LDA on r2SCAN+rVV10 geometries gives the 180° polarization domain wall on (10-10) in wurtzite-structure GaN (zigzag-type domain wall, IDB* configuration, strained biaxially by +1% transverse to the polar axis) (remark: not checked against measurements) a wall energy of 328.4 mJ/m² and a barrier for the whole wall to move one step of 522.1 mJ/m².
r2SCAN gives the fluorine-boron pair (F$_{C}$–B$_{Si}$) in 4H-silicon carbide (4H host, defect charge 0, C site (C–Si 4 × 1.89 Å) and Si site (Si–C 4 × 1.89–1.90 Å)) (remark: such values missed their lab check) an initial-state C 1s binding-energy shift from the perfect crystal (mean over 2 atoms 1.9 Å from the defect's centre) of 0.08 eV, an initial-state C 1s binding-energy shift from the perfect crystal (one atom 2.3 Å from the defect's centre) of 0.24 eV, an initial-state C 1s binding-energy shift from the perfect crystal (mean over 2 atoms 3.1 Å from the defect's centre) of -0.08 eV, an initial-state C 1s binding-energy shift from the perfect crystal (mean over 2 atoms 3.2 Å from the defect's centre) of 0.32 eV, an initial-state C 1s binding-energy shift from the perfect crystal (one atom 4.0 Å from the defect's centre) of 0.30 eV and an initial-state C 1s binding-energy shift from the perfect crystal (one atom 5.3 Å from the defect's centre) of 0.14 eV.